In3AsS3 (R3m), (01-12) surface | r²SCAN+rVV10 | surface energy: 0.32 J/m²
Os4TaSc3 (Im-3m, no. 229), (321) facet | DFT (r2SCAN) | surface energy: 2.69 J/m²
Tb3As2S (C2/m), (131) surface | r²SCAN+rVV10 | surface energy: 0.89 J/m²
IrV2C (P63/mmc, no. 194), (10-11) facet | DFT (r2SCAN) | surface energy: 2.75 J/m²
Ho2RuZn3 (R-3m), (02-21) surface | DFT (r2SCAN) | surface energy: 1.35 J/m²
Al8W3 (C2/m, no. 12), (10-1) facet | DFT (r2SCAN) | surface energy: 2.04 J/m²
PdBiTe (P213, no. 198), (211) facet | DFT (r2SCAN) | surface energy: 0.61 J/m²
TiZr3N4 (Cmmm, no. 65), (010) facet | DFT (r2SCAN) | surface energy: 1.55 J/m²